Calculated properties

According to r2SCAN+DMFT at 600 K with a fixed double counting, paramagnetic, cubic Ti₇CrC₈ [No. 225] (double counting: fixed, bands: r2scan, kelvin: 600) has a paramagnet's gap by DMFT of 0.0 eV, a paramagnet's largest lasting local moment along one axis by DMFT of 1.00 μB and a largest instantaneous local moment along one axis by DMFT of 2.08 μB. According to r2SCAN, NaAgFe2S4 [P21] has a calculated band gap of 1.05 eV. At the r2SCAN level, the (110) surface of LaCo4Ru [Cmmm] shows a surface energy of 1.81 J/m². According to r2SCAN, a (100)-oriented orthorhombic Be₂PN₃ surface [No. 36] has a surface energy of 1.66 J/m². According to r2SCAN+rVV10, tetragonal Ra₂Sb [No. 139] has a volume of 47.0 Å³ per atom. According to r2SCAN+rVV10, rhombohedral GeSe (nonmagnetic calculation) has an energy of formation of -0.19 eV per atom. In experiments on GeSe (Pnma), the formation enthalpy is -50.3 kJ/mol (298.15 K, fluorine combustion calorimetry). At the r2SCAN level, beta-MoB shows a density of 8.61 g/cm³, an energy above competing phases of 12 meV/atom, a cohesive energy of 6.42 eV/atom and a states at Fermi level of 0.43 per eV per atom. In experiments on MoB (Cmcm), the density is 8.4 g/cm³ (β). At the r2SCAN level, monoclinic Au₂RuO₃ [No. 6] shows a largest atomic moment of 1.08 μB, a magnetisation of 0.03 T and a size of the spin polarisation at Fermi level of 1 %. According to r2SCAN, Ba3Ca2(BO3)3Cl [C2221] has a bulk modulus of 71 GPa. At the r2SCAN level, orthorhombic Y₃V₄Ni₂ [No. 70] shows a density of 5.90 g/cm³, a cohesive energy of 4.43 eV/atom and a states at Fermi level of 0.976 per eV per atom. At the r2SCAN level, trigonal Bi₂MnO₆ [No. 149] shows a bulk modulus of 142 GPa. At the r2SCAN+rVV10 level, monoclinic Bi₂SnTe₅ [No. 6] shows a density of 7.20 g/cm³, an energy above competing phases of 22 meV/atom, a cohesive energy of 2.86 eV/atom and a states at Fermi level of 0.01 per eV per atom. At the r2SCAN level, rhombohedral BaGe₂O₄ [No. 148] shows an energy of formation of -2.05 eV per atom. At the r2SCAN level, a (201)-oriented tetragonal YCo₄Si₂ surface [No. 136] shows a surface energy of 1.94 J/m². According to r2SCAN+rVV10, orthorhombic SnOS [No. 29] has a density of 4.85 g/cm³, an energy above competing phases of 367 meV/atom and a cohesive energy of 4.00 eV/atom. Experiment gives SnOS (phase not stated) a density of 5.31 g/cm³ (experimental, not X-ray). According to r2SCAN+U, Zn3VO5 [Cmcm] has an energy of formation of -1.73 eV per atom. According to diffusion Monte Carlo on cohesion (with LDA's fixed nodes), CdI2-type SiS₂ has a cohesive energy by diffusion Monte Carlo of 4.09 eV per atom. Experimentally, SiS2 (Ibam) has a cohesive energy of 4.21 eV per atom (heats of formation). According to r2SCAN, Ti7Mn8Ga [Pm-3m] has a net moment of 0.62 μB per atom. At the r2SCAN+U level, triclinic La₁₁V₁₂O₃₆ [No. 1] shows a volume of 12.1 Å³ per atom. At the r2SCAN+rVV10 level, orthorhombic ScGeSeF₅ [No. 74] shows an energy of formation of -2.90 eV per atom. According to r2SCAN+U+rVV10, triclinic Fe₈O₉(OH)₆ [No. 1] has a net moment of 0.00 μB per atom. According to r2SCAN+rVV10, Si3As2Se3 [P2/c] has a net moment of 0.00 μB per atom. At the HSE06 level, alpha-WSi₂ shows a bulk modulus in HSE06 of 243 GPa, a shear modulus in HSE06 of 216 GPa and a Young's modulus in HSE06 of 499 GPa. When WSi2 (I4/mmm) is measured, the bulk modulus is 222 GPa, the shear modulus is 204 GPa and the Young's modulus is 468 GPa. At the r2SCAN+rVV10 level, trigonal SnC [No. 164] shows an energy of formation of 0.06 eV per atom. At the r2SCAN level, orthorhombic LuFe₄Si₂ [No. 58] shows an energy of formation of -0.40 eV per atom. At the r2SCAN level, cubic BaNbO₃ shows a shear modulus of 99 GPa and a Young's modulus of 253 GPa. At the vdW-DF-cx level, rhombohedral Tl₄Sb₄TeS₇ [No. 160] shows a net moment of 0.00 μB per atom. At the r2SCAN+rVV10 level, monoclinic Ga₂TeSe₂ [No. 9] shows a density of 5.33 g/cm³, an energy above competing phases of 30 meV/atom and a cohesive energy of 3.36 eV/atom. At the r2SCAN level, a (311)-oriented orthorhombic Mn₃Fe₄Pd surface [No. 69] shows a surface energy of 1.89 J/m². At the r2SCAN+U+rVV10 level, Y2CoSnO6 [Ibca] shows a density of 5.67 g/cm³ and an energy above competing phases of 109 meV/atom. At the r2SCAN level, V6Mo3C8 [P63/mcm] shows a density of 6.74 g/cm³, an energy above competing phases of 130 meV/atom, a cohesive energy of 6.58 eV/atom and a states at Fermi level of 0.43 per eV per atom. At the r2SCAN+U level, ludwigite Ni₂MnO₂(BO₃) shows a density of 5.17 g/cm³ and an energy above competing phases of -29 meV/atom.